First-principles data

At the rev-vdW-DF2 level, an ordered monolayer of the phosphonic acid C4H11O3P (R-PO(OH)2 → RPO3H* + H*, R = butyl, H* on a surface anion) on bare β-Ga2O3(010) (4.37 molecules per nm², 3 per cell) (remark: not checked against measurements; the uncoated surface has a lower, rebuilt form; protons moved, so the layer isn't quite the equation's product) shows a monolayer formation energy per molecule from the uncoated substrate and the vapor (negative values favorable) of -3.49 eV and a ΔE_rxn per unit area (vs uncoated surface + gas, negative if exothermic) of -15.2 eV/nm².
According to r²SCAN+rVV10 on rev-vdW-DF2 geometries, an ordered monolayer of the alcohol C4H10O (R-OH → RO* + H*, R = butyl, H* on a surface anion) on bare AlN(10-10) (2.59 molecules per nm², 2 per cell) (remark: not checked against measurements) has a monolayer formation energy per molecule from the uncoated substrate and the vapor (negative values favorable) of -3.64 eV.
According to rev-vdW-DF2, an ordered monolayer of the amine C12H27N (R-NH2 → RNH2*, R = dodecyl) on bare wurtzite ZnO(10-10) (molecular coverage 2.98 nm⁻², 1 per periodic cell) (remark: not checked against measurements) has a monolayer formation energy per molecule from the uncoated substrate and the vapor (negative values favorable) of -2.40 eV and a ΔE_rxn per unit area (vs uncoated surface + gas, negative if exothermic) of -7.2 eV/nm².
At the BEEF-vdW on rev-vdW-DF2 geometries level, an ordered monolayer of the alkene C20H40 (C-H* + R-CH=CH2 → C-CH2CH2R*, R = octadecyl) on diamond(111), with one H on each top C atom (3.65 molecules per nm², 1 per cell) (remark: not checked against measurements) shows a monolayer formation energy per molecule from the uncoated substrate and the vapor (negative values favorable) of -1.17 eV.
According to optB88-vdW on rev-vdW-DF2 geometries, an ordered monolayer of the thiol C7H8S (R-SH → RS* + ½ H2, R = benzyl) on clean (110) facet of RuAl (molecular coverage 3.19 nm⁻², 2 per periodic cell) (remark: not checked against measurements; r2SCAN+rVV10's magnetism here may be an artefact; a ring has leant over, and binds through its carbons) has a monolayer formation energy per molecule from the uncoated substrate and the vapor (negative values favorable) of -2.73 eV.
According to rev-vdW-DF2, an ordered monolayer of the phosphonic acid C7H9O3P (R-PO(OH)2 → RPO3H* + ½ H2, R = benzyl) on bare Ni(111) (3.21 molecules per nm², 1 per cell) (remark: not checked against measurements) has a monolayer formation energy per molecule from the uncoated substrate and the vapor (negative values favorable) of -1.87 eV, a ΔE_rxn per unit area (vs uncoated surface + gas, negative if exothermic) of -6.0 eV/nm² and a bare-substrate work function of 5.36 eV.
At the rev-vdW-DF2 level, an ordered monolayer of the alcohol C18H38O (R-OH → RO* + H*, R = octadecyl, H* on a surface anion) on bare tetragonal SrTiO3(001), TiO2-ended (molecular coverage 3.3 nm⁻², 1 per periodic cell) (remark: not checked against measurements) shows a monolayer formation energy per molecule from the uncoated substrate and the vapor (negative values favorable) of -2.89 eV and a ΔE_rxn per unit area (vs uncoated surface + gas, negative if exothermic) of -9.6 eV/nm².
According to rev-vdW-DF2, an ordered monolayer of the carboxylic acid C8H8O2 (R-COOH → RCOO* + ½ H2, R = benzyl) on Ag(111) (clean surface) (molecular coverage 3.97 nm⁻², 2 per periodic cell) (remark: not checked against measurements) has a monolayer formation energy per molecule from the uncoated substrate and the vapor (negative values favorable) of -0.66 eV, a ΔE_rxn per unit area (vs uncoated surface + gas, negative if exothermic) of -2.6 eV/nm² and a bare-substrate work function of 4.78 eV.
At the BEEF-vdW on rev-vdW-DF2 geometries level, an ordered monolayer of the phosphonic acid C11H25O3P (R-PO(OH)2 → RPO3H* + H*, R = undecyl, H* on a surface anion) on bare SnO2(110) in the rutile structure (molecular coverage 4.66 nm⁻², 2 per periodic cell) (remark: not checked against measurements; sensitive to the slab's thickness; not every molecule is bonded to the surface; a proton has passed between the heads, so the equation gives their average form) shows a monolayer formation energy per molecule from the uncoated substrate and the vapor (negative values favorable) of -2.70 eV.
According to optB88-vdW on rev-vdW-DF2 geometries, an ordered monolayer of the carboxylic acid C12H25NO2 (R-COOH → RCOO* + ½ H2, R = 11-aminoundecyl) on clean (100) facet of TiN (molecular coverage 3.74 nm⁻², 1 per periodic cell) (remark: not checked against measurements) has a monolayer formation energy per molecule from the uncoated substrate and the vapor (negative values favorable) of -3.80 eV.
At the r²SCAN+rVV10 on rev-vdW-DF2 geometries level, an ordered monolayer of the thiol C18H38S (R-SH → RS* + ½ H2, R = octadecyl) on Cu(110) (clean surface) (molecular coverage 4.46 nm⁻², 2 per periodic cell) (remark: not checked against measurements; without the metal adatoms that real thiolates bind; a thicker slab binds a little more weakly) shows a monolayer formation energy per molecule from the uncoated substrate and the vapor (negative values favorable) of -3.22 eV.
According to BEEF-vdW on rev-vdW-DF2 geometries, an ordered monolayer of the amine C18H39N (R-NH2 → RNH2*, R = octadecyl) on bare Rh(111) (4.02 molecules per nm², 1 per cell) (remark: not checked against measurements) has a monolayer formation energy per molecule from the uncoated substrate and the vapor (negative values favorable) of -1.78 eV and a bare-substrate work function of 5.35 eV.
At the optB88-vdW on rev-vdW-DF2 geometries level, an ordered monolayer of the phosphonic acid C12H24F3O3P (R-PO(OH)2 → RPO3H* + H*, R = 12,12,12-trifluorododecyl, H* on a surface anion) on bare anatase TiO2(101) (2.58 molecules per nm², 1 per cell) (remark: not checked against measurements) shows a monolayer formation energy per molecule from the uncoated substrate and the vapor (negative values favorable) of -3.77 eV.
At the optB88-vdW on rev-vdW-DF2 geometries level, an ordered monolayer of the sulfonic acid C18H38O3S (R-SO3H → RSO3* + ½ H2, R = octadecyl) on bare Ta(110) (4.35 molecules per nm², 1 per cell) (remark: not checked against measurements) shows a monolayer formation energy per molecule from the uncoated substrate and the vapor (negative values favorable) of -4.63 eV.
At the r²SCAN+rVV10 on rev-vdW-DF2 geometries level, an ordered monolayer of the alkyne C8H6 (R-C≡CH → RCC* + ½ H2, R = phenyl) on Au(111) (clean surface) (molecular coverage 3.92 nm⁻², 2 per periodic cell) (remark: not checked against measurements; without the herringbone reconstruction) shows a monolayer formation energy per molecule from the uncoated substrate and the vapor (negative values favorable) of -0.30 eV and a bare-substrate work function of 5.30 eV.
At the rev-vdW-DF2 level, an ordered monolayer of the carboxylic acid C12H22O2 (R-COOH → RCOO* + ½ H2, R = undec-10-enyl) on Pt(111) (clean surface) (molecular coverage 3.75 nm⁻², 1 per periodic cell) (remark: not checked against measurements) shows a monolayer formation energy per molecule from the uncoated substrate and the vapor (negative values favorable) of -1.05 eV, a ΔE_rxn per unit area (vs uncoated surface + gas, negative if exothermic) of -3.9 eV/nm² and a bare-substrate work function of 5.99 eV.
At the r²SCAN+rVV10 on rev-vdW-DF2 geometries level, an ordered monolayer of the thiol C18H38S (R-SH → RS* + ½ H2, R = octadecyl) on bare CoSi2(111), ending in a Si-Co-Si trilayer (4.1 molecules per nm², 2 per cell) (remark: not checked against measurements) shows a monolayer formation energy per molecule from the uncoated substrate and the vapor (negative values favorable) of -2.97 eV and a bare-substrate work function of 5.34 eV.
At the rev-vdW-DF2 level, an ordered monolayer of the thiol C11H24OS (R-SH → RS* + H*, R = 11-hydroxyundecyl, H* on a surface anion) on clean (10-10) facet of GaN (molecular coverage 3.04 nm⁻², 1 per periodic cell) (remark: not checked against measurements) shows a monolayer formation energy per molecule from the uncoated substrate and the vapor (negative values favorable) of -3.62 eV and a ΔE_rxn per unit area (vs uncoated surface + gas, negative if exothermic) of -11.0 eV/nm².
According to r²SCAN+rVV10 on rev-vdW-DF2 geometries, an ordered monolayer of the amine C18H39N (R-NH2 → RNH2*, R = octadecyl) on clean (100) facet of MgO (molecular coverage 3.79 nm⁻², 1 per periodic cell) (remark: not checked against measurements) has a monolayer formation energy per molecule from the uncoated substrate and the vapor (negative values favorable) of -2.21 eV.
At the optB88-vdW on rev-vdW-DF2 geometries level, an ordered monolayer of the thiol C10H5F17S (R-SH → RS* + ½ H2, R = 1H,1H,2H,2H-perfluorodecyl) on bare ZrN(100) (3.18 molecules per nm², 2 per cell) (remark: not checked against measurements) shows a monolayer formation energy per molecule from the uncoated substrate and the vapor (negative values favorable) of -3.03 eV.
At the BEEF-vdW on rev-vdW-DF2 geometries level, an ordered monolayer of the alcohol C10H5F17O (R-OH → RO* + ½ H2, R = 1H,1H,2H,2H-perfluorodecyl) on bare Ru(0001) (3.17 molecules per nm², 2 per cell) (remark: not checked against measurements) shows a monolayer formation energy per molecule from the uncoated substrate and the vapor (negative values favorable) of -1.25 eV and a bare-substrate work function of 5.24 eV.
At the rev-vdW-DF2 level, an ordered monolayer of the thiol C10H5F17S (R-SH → RS* + ½ H2, R = 1H,1H,2H,2H-perfluorodecyl) on Nb(110) (clean surface) (molecular coverage 3.72 nm⁻², 2 per periodic cell) (remark: not checked against measurements) shows a monolayer formation energy per molecule from the uncoated substrate and the vapor (negative values favorable) of -3.32 eV, a ΔE_rxn per unit area (vs uncoated surface + gas, negative if exothermic) of -12.4 eV/nm² and a bare-substrate work function of 4.68 eV.
According to optB88-vdW on rev-vdW-DF2 geometries, an ordered monolayer of the phosphonic acid C4H11O3P (R-PO(OH)2 → RPO3* + H2, R = butyl) on clean (110) facet of NiAl (molecular coverage 3.46 nm⁻², 2 per periodic cell) (remark: not checked against measurements; the molecules pull a cation off the surface, and may etch it) has a monolayer formation energy per molecule from the uncoated substrate and the vapor (negative values favorable) of -3.56 eV.
According to optB88-vdW on rev-vdW-DF2 geometries, an ordered monolayer of the aminosilane C14H16F17NSi (O-H* + R-SiMe2(NMe2) → O-SiMe2R* + HNMe2, R = 1H,1H,2H,2H-perfluorodecyl) on hydroxylated monoclinic ZrO2(-111) surface carrying 4.5 bridging OH per nm² (molecular coverage 2.25 nm⁻², 1 per periodic cell) (remark: not checked against measurements) has a monolayer formation energy per molecule from the uncoated substrate and the vapor (negative values favorable) of -2.00 eV.
At the optB88-vdW on rev-vdW-DF2 geometries level, an ordered monolayer of the alkyne C20H38 (R-C≡CH → RCC* + ½ H2, R = octadecyl) on bare Al(111) (4.15 molecules per nm², 2 per cell) (remark: not checked against measurements; a thicker slab binds a little more weakly) shows a monolayer formation energy per molecule from the uncoated substrate and the vapor (negative values favorable) of -2.68 eV.
At the optB88-vdW on rev-vdW-DF2 geometries level, an ordered monolayer of the carboxylic acid C13H10O2 (R-COOH → RCOO* + ½ H2, R = biphenyl-4-yl) on Co(0001) (clean surface) (molecular coverage 4.76 nm⁻², 2 per periodic cell) (remark: not checked against measurements) shows a monolayer formation energy per molecule from the uncoated substrate and the vapor (negative values favorable) of -2.10 eV.
At the optB88-vdW on rev-vdW-DF2 geometries level, an ordered monolayer of the amine C4H11N (R-NH2 → RNH2*, R = butyl) on bare hexagonal La2O3(0001) (2.99 molecules per nm², 2 per cell) (remark: not checked against measurements) shows a monolayer formation energy per molecule from the uncoated substrate and the vapor (negative values favorable) of -1.19 eV.
According to BEEF-vdW on rev-vdW-DF2 geometries, an ordered monolayer of the amine C6H7N (R-NH2 → RNH2*, R = phenyl) on clean (110) facet of RuO2 (molecular coverage 3.4 nm⁻², 2 per periodic cell) (remark: not checked against measurements; r2SCAN+rVV10's magnetism here may be an artefact; without spin, though the layer may be magnetic) has a monolayer formation energy per molecule from the uncoated substrate and the vapor (negative values favorable) of -1.51 eV.
According to r²SCAN+rVV10 on rev-vdW-DF2 geometries, an ordered monolayer of the amine C12H27N (R-NH2 → RNH2*, R = dodecyl) on Pd(111) (clean surface) (molecular coverage 3.81 nm⁻², 1 per periodic cell) (remark: not checked against measurements; r2SCAN+rVV10's magnetism here may be an artefact) has a monolayer formation energy per molecule from the uncoated substrate and the vapor (negative values favorable) of -2.10 eV and a bare-substrate work function of 5.35 eV.
According to BEEF-vdW on rev-vdW-DF2 geometries, an ordered monolayer of the carboxylic acid C9H18O2 (R-COOH → RCOO* + ½ H2, R = octyl) on clean (100) facet of TiC (molecular coverage 4.29 nm⁻², 2 per periodic cell) (remark: not checked against measurements) has a monolayer formation energy per molecule from the uncoated substrate and the vapor (negative values favorable) of -1.39 eV and a bare-substrate work function of 4.65 eV.